Computed values

## Sc4TiCd5 (P4/mmm)
MACE-MPA-0 (machine-learned potential) results
average volume per atom: 21.6 Å³/atom